Na$_{3}$Ag$_{2}$AuF$_{6}$ [C2/m, #12], +1.6% biaxial strain in the (001) plane, other dimensions held | DFT-r2SCAN | theoretical electronic band gap 2.41 eV